Computed values

Within r2SCAN, a neutral Ga vacancy (4-fold site) in Sr2Pt4Ga3As in C222 (30-atom cell, from the pure elements) is found to have a formation energy of 0.76 eV.